Simulation summary

| Compound | Case | Method | Remark | Result |
|---|---|---|---|---|
| the gas-phase dissociative electron attachment e⁻ + GeCl2(PMe3) → GeCl(PMe3) + Cl⁻ | - | CCSD(T)//ωB97X-D3(BJ) | not checked against measurements | 0 K thermochemical threshold energy 0.43 eV |
| SiH4 on the Si-terminated (112) surface of tetragonal WSi2 bearing 4.0 N(CH3)2 species per nm² | cell cross-section 1.24 nm^2 | rev-vdW-DF2 | this method missed its lab check on clean surfaces | adsorption energy, with more negative values meaning stronger binding -0.24 eV; shift in adsorption energy vs. the clean surface (positive if weaker) -0.01 eV |